DFT results

| formula | space group | case | method | result | expt. |
|---|---|---|---|---|---|
| SrO | P63/mmc | started as P63/mmc | r2SCAN | density 4.210 g/cm³; mean distance to the nearest neighbour 2.471 Å; lattice constant a 4.280 Å; lattice constant c 5.153 Å; shortest distance from Sr to another atom 2.471 Å | SrO (cubic, Fm-3m): density 5.1 g/cm³ (298 K) |
| Ta2Hf5 | I4/mmm | - | r2SCAN | density 14.04 g/cm³; mean distance to the nearest neighbour 2.988 Å; lattice constant a 3.302 Å; lattice constant c 27.20 Å; mean distance from the Hf site to its 8 nearest neighbours 3.111 Å | - |
| NiPtGe | F-43m | - | r2SCAN | density 12.05 g/cm³; mean distance to the nearest neighbour 2.444 Å; lattice constant a 5.645 Å; mean distance from the Ni site to its 4 nearest neighbours 2.444 Å | - |
| Fr4ZnAsP | R3m | - | HSE06 | density 5.341 g/cm³; mean distance to the nearest neighbour 3.096 Å; lattice constant a 6.357 Å; lattice constant c 28.34 Å; mean distance from P to its nearest neighbour 2.220 Å; mean distance from As to its nearest neighbour 2.321 Å | - |
| LuScS2F2 | Imma | - | HSE06 | density 6.104 g/cm³; mean distance to the nearest neighbour 2.477 Å; lattice constant a 5.118 Å; lattice constant b 5.125 Å; lattice constant c 13.36 Å; mean distance from Sc to its 4 nearest neighbours 2.366 Å | - |
| Sb3GaP4 | Pm | - | r2SCAN | density 4.411 g/cm³; mean distance to the nearest neighbour 2.481 Å; lattice constant a 5.996 Å; lattice constant b 3.811 Å; lattice constant c 9.289 Å; β of the conventional cell 97.51 ° | - |
| Cs4Mg2SnSi | Amm2 | - | HSE06 | density 3.314 g/cm³; mean distance to the nearest neighbour 3.317 Å; lattice constant a 6.868 Å; lattice constant b 11.99 Å; lattice constant c 8.849 Å; mean distance from the Mg site to its 2 nearest neighbours 2.687 Å | - |
| MgPb3S4 | C2/m | - | HSE06 | density 6.567 g/cm³; mean distance to the nearest neighbour 2.736 Å; lattice constant a 13.58 Å; lattice constant b 4.080 Å; lattice constant c 7.196 Å; β of the conventional cell 100.9 ° | - |
| Mg2SSe | P-4m2 | - | r2SCAN | density 2.725 g/cm³; mean distance to the nearest neighbour 2.488 Å; lattice constant a 4.100 Å; lattice constant c 5.787 Å; shortest distance from Mg to another atom 2.467 Å | - |
| Zr2Ir2BiSb | P-4m2 | - | HSE06 | density 11.61 g/cm³; mean distance to the nearest neighbour 2.744 Å; lattice constant a 4.493 Å; lattice constant c 6.358 Å; mean distance from the Zr site to its 4 nearest neighbours 2.752 Å | - |
| VWCN | Pmn21 | - | r2SCAN | density 11.35 g/cm³; mean distance to the nearest neighbour 2.128 Å; lattice constant a 2.838 Å; lattice constant b 5.499 Å; lattice constant c 4.887 Å; mean distance from the V site to its 6 nearest neighbours 2.135 Å | - |
| Sr2Bi3 | Immm | - | PBEsol | density 7.744 g/cm³; mean distance to the nearest neighbour 3.333 Å; lattice constant a 4.552 Å; lattice constant b 7.929 Å; lattice constant c 9.532 Å; mean distance from the Sr site to its 8 nearest neighbours 3.508 Å | - |